Relaxed structures from a DFT study of interstitial O in GaAlSb2 (P-4m2)

They can include metastable forms and reference structures, such as a clean host or a free molecule. Learned potentials proposed many of the starting structures, and made any amorphous part.

A periodic cell (Al12Ga12OSb24, charge -2), relaxed in r2SCAN+rVV10 with forces of up to 0.20 eV/Å left:
49
Lattice="-4.3383 -8.6766 -6.1288 4.3383 -8.6766 6.1288 -8.6766 4.3383 6.1288" pbc="T T T"
Al -6.435 -6.548 -3.068
Al -2.121 -10.772 -2.993
Sb -2.14 -8.457 -1.692
Sb -2.203 -13.035 -1.578
Sb -6.461 -8.692 -1.487
Sb -6.418 -4.365 -1.541
Sb -2.174 -4.347 -1.225
Ga -0.07 -8.679 -0.052
Ga -4.305 -13.033 0.032
Ga -0.092 -13.042 0.006
Ga -8.643 -8.693 0.035
Ga -4.21 -8.69 -0.039
Ga -8.582 -4.42 -0.016
Ga 0.05 -4.359 0.14
Ga -4.371 -4.363 0.168
Sb 0.007 -15.247 1.47
Sb -4.271 -10.847 1.532
Sb -0.03 -10.841 1.484
Sb 0.089 -2.132 1.543
Sb -4.307 -6.579 1.597
Sb 0.044 -6.572 1.568
Sb -8.632 -6.54 1.56
Sb -8.503 -2.332 1.55
Sb -4.285 -2.127 1.57
Al -10.743 -1.569 2.751
Al -6.449 -10.854 3.066
Al -2.117 -10.791 3.123
Al -6.471 -6.556 3.123
Al -2.118 -6.595 3.135
Al 2.197 -6.615 3.126
Al -6.41 -2.188 3.139
Al -2.088 -2.161 3.065
Sb 2.187 -8.925 4.429
Sb -6.44 -13.022 4.622
Sb -6.557 -8.721 4.638
Sb -2.106 -4.342 4.582
Sb -2.287 -8.697 4.739
Sb -6.473 -4.369 4.651
Sb -6.498 0 4.652
Ga 0.053 -8.708 6.016
Ga -4.263 -4.287 6.11
Ga -4.67 -8.693 6.512
Sb 0.087 -6.567 7.634
Sb -4.171 -6.376 7.673
Sb -4.309 -2.172 7.683
O -6.205 -8.681 7.997
Al -6.43 -7.107 8.886
Al -2.047 -6.511 9.216
Ga -4.388 -4.375 12.163

A periodic cell (Al12Ga12OSb24, charge -2), relaxed in r2SCAN+rVV10 with forces of up to 0.40 eV/Å left:
49
Lattice="-4.3383 -8.6766 -6.1288 4.3383 -8.6766 6.1288 -8.6766 4.3383 6.1288" pbc="T T T"
Ga -4.355 -8.648 -6.097
Al -2.186 -6.522 -3.019
Al -6.511 -6.411 -2.985
Sb -6.549 -8.673 -1.575
Sb -2.165 -12.988 -1.521
Sb -2.219 -8.683 -1.493
Sb -2.189 -4.336 -1.486
Ga -8.594 -4.345 -0.065
Ga -4.476 -4.296 -0.082
Ga -4.41 -8.67 0.027
Ga -0.137 -8.648 0.17
Sb -4.412 -10.904 1.45
Sb 0.101 -10.909 1.53
Sb -8.683 -6.504 1.503
Sb -4.439 -6.444 1.46
Sb 0.1 -6.392 1.522
Sb -4.336 -2.197 1.544
Sb -0.029 -2.137 1.549
Sb -0.013 -15.165 1.554
Sb -8.706 -2.226 1.567
O -2.075 -8.622 1.8
Al -2.165 -10.167 2.689
Al -2.176 -7.091 2.716
Al -6.504 -10.868 3.052
Al 2.2 -10.833 3.125
Al -10.846 -6.477 3.056
Al -6.53 -6.466 3.08
Al -6.51 -2.2 3.086
Al -2.197 -2.245 3.123
Sb -2.199 -12.756 4.405
Sb -2.196 -4.572 4.399
Sb -6.517 -13.011 4.632
Sb -6.482 -8.684 4.585
Sb 2.14 -8.642 4.635
Sb -6.508 0.019 4.573
Sb -6.588 -4.333 4.657
Sb -2.2 -8.659 4.878
Ga -4.299 -4.36 6.024
Ga -0.11 -4.371 6.021
Ga -8.651 -8.691 6.118
Ga -4.344 -0.01 6.121
Ga -8.659 0.071 6.12
Ga -4.404 -8.688 6.26
Ga 0.014 -8.661 6.251
Sb -4.317 -2.206 7.621
Sb -4.346 -6.463 7.684
Sb 0.04 -6.45 7.674
Al -2.148 -6.478 9.182
Al -6.452 -2.139 9.2

A periodic cell (Al12Ga12OSb24), relaxed in r2SCAN+rVV10 with forces of up to 0.29 eV/Å left:
49
Lattice="-4.3383 -8.6766 -6.1288 4.3383 -8.6766 6.1288 -8.6766 4.3383 6.1288" pbc="T T T"
Al -6.494 -6.51 -3.117
O -2.23 -8.833 -2.937
Sb -2.17 -4.464 -1.779
Sb -2.182 -12.672 -1.58
Sb -6.506 -8.699 -1.594
Sb -6.472 -4.352 -1.587
Sb -2.228 -8.179 -0.859
Ga -8.638 -4.361 -0.087
Ga -4.252 -4.376 -0.12
Ga -4.544 -8.763 0.183
Ga 0.119 -8.716 0.169
Sb -0.031 -15.211 1.433
Sb -8.642 -6.542 1.404
Sb -0.096 -2.26 1.379
Sb -4.324 -2.219 1.445
Sb -4.383 -6.469 1.548
Sb -8.677 -2.236 1.479
Sb -4.407 -10.942 1.611
Sb 0.034 -10.9 1.585
Sb 0.005 -6.447 1.571
Al -10.885 -6.232 2.759
Al -10.882 -2.656 2.902
Al -6.5 -2.185 2.994
Al -2.176 -2.207 3.016
Al -6.586 -10.889 3.109
Al -2.176 -10.838 3.064
Al 2.194 -10.802 3.112
Al -6.567 -6.497 3.067
Al -2.198 -6.506 3.084
Al 2.17 -6.274 3.093
Sb 2.116 -8.552 4.522
Sb -6.519 -0.025 4.533
Sb -6.553 -13.059 4.614
Sb -6.527 -8.679 4.582
Sb -2.207 -8.68 4.612
Sb -6.547 -4.319 4.587
Sb -2.205 -4.328 4.605
Ga -8.767 -0.087 5.974
Ga -4.344 -0.051 6.048
Ga -4.386 -8.701 6.144
Ga -0.008 -8.687 6.104
Ga 4.24 -8.714 6.079
Ga -8.698 -8.643 6.093
Ga -4.382 -4.352 6.133
Ga -0.003 -4.331 6.088
Sb -4.358 -6.515 7.639
Sb 0.008 -6.513 7.606
Sb -4.375 -2.163 7.637
Al -2.168 -6.505 9.151

A periodic cell (Al12Ga12OSb24, charge -1, atomic moments summing to 0.5 μB), relaxed in r2SCAN+rVV10 with forces of up to 0.26 eV/Å left:
49
Lattice="-4.3383 -8.6766 -6.1288 4.3383 -8.6766 6.1288 -8.6766 4.3383 6.1288" pbc="T T T"
Al -6.569 -6.487 -3.077
Sb -2.212 -12.753 -1.692
Sb -2.187 -4.605 -1.705
Sb -6.489 -8.687 -1.55
Sb -6.476 -4.337 -1.53
Sb -2.12 -8.668 -1.2
Ga -0.121 -12.881 -0.098
Ga -0.088 -4.467 -0.122
Ga -4.255 -4.371 -0.066
Ga -4.285 -12.994 -0.047
Ga -8.66 -8.673 -0.001
Ga -8.613 -4.335 -0.009
Ga -4.391 -8.68 0.1
Ga 0.083 -8.653 0.18
Ga -12.739 -4.351 0.338
Sb -0.16 -14.996 1.451
Sb -8.669 -6.506 1.524
Sb -0.166 -2.377 1.466
Sb -8.684 -2.177 1.534
Sb -4.368 -2.19 1.48
Sb -4.383 -10.879 1.572
Sb 0.025 -10.855 1.595
Sb -4.379 -6.475 1.571
Sb 0.034 -6.465 1.612
O -11.287 -4.353 1.904
Al -10.98 -5.927 2.743
Al -10.99 -2.77 2.735
Al -6.515 -2.175 3.049
Al -6.544 -10.865 3.113
Al -2.184 -10.842 3.07
Al -6.54 -6.499 3.107
Al -2.189 -6.499 3.083
Al -2.243 -2.216 3.065
Al 2.161 -10.89 3.172
Al 2.183 -6.459 3.17
Sb -6.481 -13.04 4.631
Sb -6.53 -8.676 4.636
Sb -2.186 -8.674 4.613
Sb -6.531 -4.32 4.643
Sb -6.499 -0.007 4.599
Sb 2.303 -8.678 4.693
Sb -2.202 -4.346 4.655
Ga 0.048 -8.682 6.069
Ga -4.351 -8.678 6.156
Ga -4.365 -4.344 6.176
Sb -0.034 -6.511 7.616
Sb -4.387 -6.518 7.694
Sb -4.362 -2.158 7.682
Al -2.186 -6.503 9.183

A periodic cell (Al24Ga24OSb48, charge +1, atomic moments summing to 0.5 μB), relaxed in r2SCAN+rVV10 with forces of up to 0.14 eV/Å left:
97
Lattice="8.6766 0 -12.2576 4.3383 13.0149 -6.1288 8.6766 4.3383 12.2576" pbc="T T T"
Al 10.85 10.824 -15.322
Sb 10.848 8.665 -13.77
Sb 10.836 13.003 -13.781
Sb 15.181 13.474 -13.054
Ga 8.686 4.328 -12.261
Ga 8.676 8.671 -12.252
Ga 13.039 8.693 -12.292
Ga 12.806 12.993 -12.039
Sb 8.653 2.144 -10.742
Sb 8.687 6.497 -10.735
Sb 13.025 6.528 -10.731
Sb 8.665 10.844 -10.737
Sb 12.997 10.769 -10.65
Sb 17.373 15.235 -10.672
Al 10.844 1.697 -9.339
Al 6.511 2.179 -9.177
Al 6.52 6.492 -9.195
Al 10.851 6.493 -9.199
Al 6.502 10.847 -9.186
Al 10.8 10.832 -9.164
Al 15.188 10.849 -9.142
Sb 10.854 4.167 -7.828
Sb 6.517 8.666 -7.658
Sb 10.883 13.037 -7.68
Sb 6.525 4.338 -7.632
Sb 10.835 8.658 -7.636
Sb 15.183 8.67 -7.617
Sb 6.51 13.008 -7.634
Sb 15.184 13.024 -7.62
Ga 8.752 4.339 -6.195
Ga 12.941 4.319 -6.196
Ga 8.728 13.015 -6.174
Ga 4.371 4.338 -6.091
Ga 8.67 8.645 -6.121
Ga 12.998 8.677 -6.112
Ga 13.009 13.02 -6.106
Ga 17.359 13.012 -6.108
Sb 4.286 10.841 -4.673
Sb 8.742 10.847 -4.663
Sb 4.348 2.167 -4.588
Sb 4.355 6.522 -4.584
Sb 8.675 6.485 -4.605
Sb 12.983 6.483 -4.634
Sb 17.357 10.848 -4.586
Sb 13.019 10.851 -4.587
Sb 13.008 15.196 -4.588
Sb 17.353 15.189 -4.591
Sb 8.639 2.249 -4.531
Al 6.503 11.154 -3.294
Al 2.171 2.15 -3.057
Al 2.176 6.497 -3.056
Al 10.836 6.506 -3.063
Al 15.156 6.504 -3.095
Al 10.848 10.827 -3.052
Al 15.18 15.186 -3.054
Al 10.837 2.178 -3.024
Al 6.474 2.256 -3.005
Al 6.514 6.652 -3.038
Al 15.188 10.839 -3.045
O 6.486 12.895 -2.87
Sb 6.512 8.961 -1.593
Sb 2.179 4.321 -1.516
Sb 6.484 4.445 -1.488
Sb 10.828 4.353 -1.495
Sb 15.149 4.358 -1.538
Sb 10.853 8.668 -1.51
Sb 15.183 8.656 -1.519
Sb 10.853 13.008 -1.518
Sb 15.183 13.015 -1.512
Ga 4.317 4.345 0.037
Ga 13.002 4.34 0.015
Ga 17.303 4.345 -0.04
Ga 8.654 4.361 0.025
Ga 8.65 8.709 -0.036
Ga 13.021 8.667 0.01
Ga 13.02 13.011 0.017
Ga 8.866 12.965 0.199
Sb 4.367 2.135 1.515
Sb 8.664 6.548 1.521
Sb 13.017 6.506 1.542
Sb 13.026 10.838 1.531
Sb 13.016 15.188 1.529
Sb 8.716 10.767 1.624
Al 6.503 2.18 3.083
Al 6.505 6.516 3.073
Al 10.839 6.526 3.068
Al 10.895 10.811 3.12
Al 10.871 15.192 3.101
Sb 6.497 4.345 4.62
Sb 10.833 4.348 4.608
Sb 10.844 13.006 4.612
Sb 10.874 8.658 4.66
Ga 8.667 4.342 6.136
Ga 13.001 4.342 6.132
Ga 13.017 12.985 6.107
Ga 8.682 8.677 6.151
Sb 8.678 6.506 7.664

A periodic cell (Al24Ga24OSb48, charge -2), relaxed in r2SCAN+rVV10 with forces of up to 0.10 eV/Å left:
97
Lattice="8.6766 0 -12.2576 4.3383 13.0149 -6.1288 8.6766 4.3383 12.2576" pbc="T T T"
Al 10.845 6.507 -15.308
Sb 10.89 13.011 -13.783
Sb 10.841 8.665 -13.748
Sb 15.245 13.012 -13.476
Ga 13.12 8.678 -12.353
Ga 8.704 13.014 -12.273
Ga 8.675 8.682 -12.229
Ga 13.002 13.016 -12.147
Sb 13.006 6.544 -10.75
Sb 8.553 2.35 -10.731
Sb 8.679 6.527 -10.714
Sb 13.011 10.788 -10.726
Sb 8.674 10.857 -10.725
Sb 17.395 15.24 -10.679
Al 10.772 1.568 -9.49
Al 10.859 6.425 -9.158
Al 6.506 6.497 -9.178
Al 10.854 10.798 -9.191
Al 15.185 10.83 -9.185
Al 6.504 10.861 -9.174
Sb 10.873 4.105 -7.849
Sb 10.916 13.011 -7.716
Sb 15.209 13.014 -7.657
Sb 6.507 4.344 -7.613
Sb 10.827 8.631 -7.648
Sb 6.509 8.675 -7.644
Sb 15.173 8.662 -7.636
Sb 6.559 13.014 -7.622
Ga 8.79 4.341 -6.222
Ga 12.925 4.331 -6.191
Ga 8.789 13.018 -6.164
Ga 4.346 4.318 -6.088
Ga 8.677 8.665 -6.099
Ga 12.995 8.664 -6.113
Ga 13.036 13.017 -6.145
Ga 17.377 13.016 -6.132
Ga 4.674 13.025 -5.745
Sb 4.337 2.148 -4.587
Sb 8.673 2.227 -4.596
Sb 4.344 6.478 -4.581
Sb 8.67 6.471 -4.619
Sb 13.004 6.479 -4.614
Sb 4.216 10.677 -4.611
Sb 17.358 10.845 -4.604
Sb 8.711 10.853 -4.626
Sb 13.003 10.856 -4.612
Sb 13 15.174 -4.596
Sb 17.328 15.199 -4.621
O 6.16 13.018 -4.223
Al 6.434 11.451 -3.366
Al 6.519 2.208 -3.06
Al 10.85 2.182 -3.061
Al 10.835 6.509 -3.071
Al 10.838 10.838 -3.052
Al 15.17 10.862 -3.083
Al 15.173 15.18 -3.07
Al 2.162 2.15 -3.042
Al 15.157 6.43 -3.039
Al 6.521 6.578 -3.025
Al 19.465 15.151 -3.047
Sb 6.522 8.905 -1.729
Sb 15.145 8.677 -1.58
Sb 2.164 4.335 -1.51
Sb 10.85 4.346 -1.508
Sb 6.494 4.373 -1.516
Sb 10.829 8.669 -1.509
Sb 10.832 13.011 -1.496
Sb 15.189 13.016 -1.514
Sb 15.365 4.362 -1.398
Ga 13.085 4.34 -0.063
Ga 8.576 8.668 -0.081
Ga 17.298 8.761 -0.053
Ga 4.339 4.349 0.029
Ga 8.668 4.336 0.012
Ga 13.009 8.664 0.001
Ga 13.013 13.015 0.009
Ga 8.757 13.014 0.171
Sb 4.372 2.165 1.505
Sb 8.643 6.525 1.508
Sb 12.982 6.487 1.518
Sb 13.018 10.835 1.529
Sb 13.008 15.181 1.545
Sb 8.697 10.772 1.558
Al 10.813 6.505 3.05
Al 6.495 2.172 3.083
Al 6.487 6.492 3.064
Al 15.124 6.534 3.087
Al 10.852 10.8 3.08
Al 10.86 15.279 3.135
Sb 6.5 4.337 4.629
Sb 10.847 4.337 4.604
Sb 10.86 8.648 4.635
Sb 10.834 13.008 4.556
Ga 8.68 4.335 6.144
Ga 8.673 8.662 6.142
Ga 12.98 12.928 6.088
Sb 8.663 6.5 7.676

A periodic cell (Al24Ga24OSb48), relaxed in r2SCAN+rVV10:
97
Lattice="8.6766 0 -12.2576 4.3383 13.0149 -6.1288 8.6766 4.3383 12.2576" pbc="T T T"
Al 10.847 6.516 -15.314
Sb 10.841 8.68 -13.776
Sb 10.846 13.008 -13.793
Sb 15.195 13.017 -13.792
Ga 8.685 4.333 -12.269
Ga 13.028 13.006 -12.287
Ga 13.004 8.689 -12.246
Sb 8.668 10.824 -10.752
Sb 8.688 2.17 -10.738
Sb 8.667 6.502 -10.744
Sb 13.018 10.85 -10.739
Sb 17.332 15.21 -10.702
Sb 12.963 6.603 -10.616
Al 6.519 2.166 -9.198
Al 10.873 2.155 -9.22
Al 10.839 10.694 -9.224
Al 6.509 10.845 -9.197
Al 15.173 10.856 -9.18
Al 10.784 6.485 -9.132
Sb 6.507 4.339 -7.661
Sb 6.509 8.677 -7.655
Sb 10.837 12.81 -7.692
Sb 6.512 13.012 -7.654
Sb 10.848 4.299 -7.647
Sb 10.821 8.618 -7.6
Sb 15.175 8.707 -7.61
Sb 15.167 13.023 -7.642
Ga 8.699 13.006 -6.158
Ga 12.975 13.011 -6.157
Ga 4.358 4.337 -6.113
Ga 8.671 4.314 -6.138
Ga 13.006 4.351 -6.11
Ga 8.655 8.694 -6.1
Ga 13 8.695 -6.095
Ga 4.345 13.013 -6.127
Ga 17.34 13.018 -6.123
Sb 4.328 2.132 -4.65
Sb 8.675 2.138 -4.639
Sb 4.333 6.513 -4.607
Sb 8.692 6.495 -4.619
Sb 13.009 6.519 -4.585
Sb 4.338 10.84 -4.607
Sb 8.664 10.863 -4.585
Sb 13.002 10.871 -4.585
Sb 17.347 10.859 -4.586
Sb 12.977 15.201 -4.642
Sb 17.342 15.186 -4.603
Al 6.499 1.898 -3.146
Al 2.198 2.167 -3.062
Al 15.184 6.51 -3.053
Al 6.517 6.594 -3.116
Al 15.172 10.849 -3.054
Al 6.501 10.854 -3.056
Al 15.147 15.177 -3.099
Al 19.519 15.18 -3.071
Al 10.805 2.178 -3.05
Al 10.84 6.523 -3.046
Al 10.834 10.867 -3.045
O 6.533 2.964 -1.831
Sb 2.193 4.347 -1.519
Sb 15.18 4.346 -1.507
Sb 10.819 4.356 -1.506
Sb 6.51 8.701 -1.496
Sb 10.844 8.694 -1.51
Sb 15.18 8.68 -1.517
Sb 10.832 13.039 -1.507
Sb 15.161 13.023 -1.532
Sb 6.509 4.779 -1.17
Ga 13.002 4.34 0.004
Ga 8.685 8.719 0.024
Ga 13.015 8.679 0.014
Ga 13.005 13.024 0.009
Ga 17.332 13.006 -0.017
Ga 8.665 13.052 0.02
Ga 17.334 17.324 -0.037
Ga 4.255 4.457 0.141
Ga 8.758 4.478 0.155
Sb 4.365 2.178 1.489
Sb 13.018 6.509 1.534
Sb 8.667 10.882 1.54
Sb 13.005 10.853 1.53
Sb 13.006 15.19 1.534
Sb 8.721 6.627 1.652
Al 6.504 2.189 3.07
Al 6.5 6.54 3.121
Al 10.898 6.551 3.143
Al 15.18 10.847 3.059
Al 10.84 10.861 3.074
Al 10.838 15.197 3.076
Sb 6.502 4.348 4.626
Sb 10.823 4.321 4.588
Sb 10.834 13.027 4.612
Sb 10.859 8.72 4.654
Ga 8.677 4.348 6.146
Ga 13.014 13.017 6.117
Ga 8.675 8.688 6.159
Sb 8.686 6.516 7.675

A periodic cell (Al24Ga24OSb48, charge -1, atomic moments summing to 0.5 μB), relaxed in r2SCAN+rVV10 with forces of up to 0.20 eV/Å left:
97
Lattice="8.6766 0 -12.2576 4.3383 13.0149 -6.1288 8.6766 4.3383 12.2576" pbc="T T T"
Al 10.866 10.845 -15.31
Sb 10.851 8.537 -13.997
Sb 10.844 13.016 -13.793
Sb 15.188 13.01 -13.766
Sb 10.86 5.002 -12.943
Ga 8.773 8.665 -12.342
Ga 12.92 8.671 -12.344
Ga 8.695 12.954 -12.282
Ga 13.003 13.018 -12.258
Sb 12.987 10.827 -10.772
Sb 8.645 2.096 -10.664
Sb 8.616 6.574 -10.685
Sb 13.079 6.573 -10.687
Sb 8.676 10.807 -10.749
Sb 17.368 15.191 -10.742
Al 10.847 2.168 -9.17
Al 10.847 6.516 -9.222
Al 10.839 10.848 -9.203
Al 15.156 10.86 -9.231
Al 6.52 11.007 -9.183
Al 6.477 6.637 -9.142
Sb 6.535 4.404 -7.691
Sb 10.851 4.356 -7.662
Sb 10.832 8.678 -7.657
Sb 15.182 8.723 -7.659
Sb 10.852 13.018 -7.66
Sb 15.197 13.022 -7.672
Sb 6.475 8.816 -7.621
Ga 4.395 4.339 -6.15
Ga 8.65 13.047 -6.178
Ga 13.023 4.346 -6.142
Ga 8.68 4.355 -6.14
Ga 4.321 8.686 -6.087
Ga 8.664 8.702 -6.125
Ga 13.008 8.695 -6.145
Ga 13.029 13.013 -6.143
Ga 17.367 13.011 -6.131
Sb 4.416 2.122 -4.695
Sb 8.693 2.182 -4.614
Sb 4.34 6.49 -4.607
Sb 8.665 6.522 -4.608
Sb 13.014 6.521 -4.622
Sb 4.343 10.887 -4.624
Sb 8.667 10.884 -4.624
Sb 13.023 10.853 -4.603
Sb 17.366 10.853 -4.601
Sb 13.031 15.18 -4.618
Sb 17.377 15.189 -4.617
Al 6.519 2.163 -3.08
Al 10.859 2.186 -3.072
Al 6.494 6.519 -3.064
Al 10.844 6.528 -3.083
Al 15.185 6.49 -3.085
Al 6.505 10.851 -3.071
Al 10.844 10.877 -3.078
Al 15.204 10.851 -3.07
Al 15.204 15.166 -3.083
Al 10.889 15.151 -3.04
Sb 2.185 0.293 -1.628
Sb 6.518 4.333 -1.532
Sb 15.196 4.336 -1.528
Sb 10.859 4.359 -1.536
Sb 6.491 8.686 -1.52
Sb 10.846 8.698 -1.54
Sb 15.201 8.664 -1.54
Sb 10.89 13.009 -1.485
Sb 15.206 13.011 -1.519
Ga 0.053 0.022 -0.056
Ga 8.691 4.34 -0.013
Ga 13.025 4.339 -0.006
Ga 8.674 8.688 -0.016
Ga 13.029 8.678 -0.021
Ga 8.691 13.014 0.002
Ga 13.06 13.002 0.033
Ga 4.504 4.294 0.181
Ga 17.214 8.631 0.181
Sb 8.696 6.516 1.51
Sb 13.019 6.514 1.513
Sb 8.676 10.846 1.526
Sb 13.017 10.831 1.538
Sb 13.03 15.193 1.525
Sb 4.377 2.098 1.598
Al 10.856 6.516 3.065
Al 15.156 6.523 3.097
Al 6.558 6.561 3.09
Al 10.844 10.823 3.076
Al 10.857 15.181 3.062
Sb 6.496 4.34 4.562
Sb 10.857 4.323 4.58
Sb 10.846 8.668 4.634
Sb 10.856 13.008 4.601
Ga 8.659 4.293 6.064
Ga 8.639 8.695 6.137
Sb 8.601 6.453 7.548
Al 10.844 6.791 8.888
O 10.799 8.501 9.034
Al 10.849 10.254 9.101

A periodic cell (Al24Ga24OSb48, charge -2), relaxed in r2SCAN+rVV10 with forces of up to 0.22 eV/Å left:
97
Lattice="8.6766 0 -12.2576 4.3383 13.0149 -6.1288 8.6766 4.3383 12.2576" pbc="T T T"
Al 10.867 10.868 -15.349
Sb 10.852 8.75 -13.776
Sb 10.83 13.032 -13.795
Sb 15.176 13.032 -13.787
Ga 13.004 8.711 -12.273
Ga 12.998 13.032 -12.274
Ga 8.679 0.067 -12.223
Sb 12.988 6.516 -10.77
Sb 8.682 6.561 -10.762
Sb 17.349 15.212 -10.75
Sb 8.659 2.271 -10.745
Sb 8.673 10.906 -10.681
Sb 13.009 10.875 -10.73
Al 6.518 2.199 -9.185
Al 10.813 2.179 -9.211
Al 6.528 6.52 -9.213
Al 10.832 6.543 -9.197
Al 6.499 10.849 -9.158
Al 10.849 10.878 -9.166
Al 15.181 10.863 -9.2
Sb 10.829 4.357 -7.673
Sb 15.133 8.669 -7.691
Sb 15.129 13.062 -7.699
Sb 6.46 4.379 -7.641
Sb 6.491 8.666 -7.636
Sb 10.875 8.709 -7.626
Sb 6.5 13.025 -7.636
Sb 10.883 13.034 -7.614
Ga 17.359 13.094 -6.298
Ga 8.649 4.383 -6.159
Ga 12.995 4.364 -6.155
Ga 4.346 0.032 -6.113
Ga 4.334 8.607 -6.063
Ga 8.68 8.695 -6.139
Ga 8.687 13.028 -6.128
Ga 4.322 4.473 -6.044
Ga 13.028 8.794 -6.05
Ga 13.035 12.949 -6.043
Sb 17.341 10.903 -4.924
Sb 4.356 2.216 -4.619
Sb 8.652 2.212 -4.641
Sb 8.649 6.535 -4.602
Sb 12.998 6.533 -4.633
Sb 4.354 10.869 -4.636
Sb 8.701 10.862 -4.597
Sb 13.022 15.206 -4.615
Sb 17.36 15.179 -4.632
Sb 4.086 6.553 -4.415
Sb 13.265 10.876 -4.414
Al 2.189 2.142 -3.087
Al 10.817 2.197 -3.109
Al 6.413 6.525 -3.133
Al 10.834 6.526 -3.075
Al 15.158 6.481 -3.083
Al 6.511 10.857 -3.074
Al 10.935 10.854 -3.126
Al 10.865 15.179 -3.053
Al 15.188 15.218 -3.073
Al 6.511 2.178 -3.05
Al 15.782 10.823 -2.763
Al 18.867 10.814 -2.743
O 17.324 10.666 -1.89
Sb 2.252 4.246 -1.511
Sb 15.203 4.33 -1.532
Sb 6.527 4.374 -1.541
Sb 10.854 4.354 -1.541
Sb 15.074 8.592 -1.513
Sb 6.49 8.681 -1.543
Sb 10.806 8.704 -1.54
Sb 10.841 13.005 -1.53
Sb 15.167 13.093 -1.511
Ga 17.34 8.8 -0.153
Ga 4.378 4.311 0.001
Ga 13.029 4.336 -0.018
Ga 8.686 4.353 -0.015
Ga 8.646 8.691 -0.019
Ga 12.951 8.652 0.007
Ga 8.669 13.03 -0.015
Ga 13.011 13.044 -0.01
Ga 17.351 13.105 0
Sb 8.673 6.526 1.519
Sb 13.017 6.493 1.525
Sb 8.674 10.862 1.515
Sb 13.025 10.858 1.5
Sb 13.033 15.224 1.508
Sb 4.35 2.173 1.556
Al 6.473 6.51 3.025
Al 10.858 10.855 3.045
Al 10.867 15.206 3.026
Al 10.857 6.513 3.051
Sb 10.904 13.051 4.549
Sb 6.505 4.356 4.593
Sb 10.855 4.37 4.607
Sb 10.888 8.678 4.576
Ga 8.669 8.668 6.003
Ga 8.682 4.382 6.122
Sb 8.672 6.564 7.643

A periodic cell (Al12Ga12OSb24, charge -2), relaxed in r2SCAN+rVV10 with forces of up to 0.28 eV/Å left:
49
Lattice="-4.3383 -8.6766 -6.1288 4.3383 -8.6766 6.1288 -8.6766 4.3383 6.1288" pbc="T T T"
Al -2.187 -10.862 -3.033
Al -2.155 -6.477 -3.044
Sb -6.525 -8.409 -1.754
Sb -2.194 -13.022 -1.5
Sb -2.178 -8.661 -1.522
Sb -2.205 -4.294 -1.519
Sb -6.507 -4.315 -1.237
Ga -8.59 -8.649 -0.093
Ga -4.463 -8.61 -0.115
Ga 0.006 -12.996 0.023
Ga -0.023 -4.319 0.005
Ga -8.729 -4.331 0.111
Ga -4.301 -4.314 0.132
Sb -4.442 -10.762 1.41
Sb 0.077 -15.204 1.488
Sb 0.058 -10.792 1.49
Sb -8.707 -6.543 1.549
Sb -4.314 -6.532 1.533
Sb -0.025 -6.485 1.522
Sb -8.683 -2.107 1.536
Sb -4.29 -2.098 1.53
Sb -0.002 -2.15 1.522
O -2.242 -13.004 1.846
Al -2.202 -14.545 2.717
Al -2.222 -11.457 2.709
Al -6.524 -10.813 3.027
Al -6.501 -6.502 3.046
Al -6.484 -2.131 3.036
Al -2.179 -6.577 3.112
Al -2.158 -2.069 3.112
Sb -2.176 -8.917 4.364
Sb -2.181 -4.326 4.54
Sb -6.468 -13.012 4.555
Sb -6.504 -8.664 4.578
Sb 2.19 -8.651 4.576
Sb -6.508 -4.308 4.563
Sb -6.518 0.014 4.612
Ga -4.253 -8.68 6.01
Ga -0.096 -8.715 5.984
Ga -8.634 -13.013 6.095
Ga -8.663 -4.301 6.115
Ga -4.328 -4.326 6.094
Ga -0.036 -4.348 6.167
Sb -0.09 -6.597 7.556
Sb -4.326 -6.521 7.592
Sb -4.347 -2.141 7.6
Al -6.477 -6.475 9.159
Al -2.179 -6.524 9.156
Al -6.507 -2.13 9.163
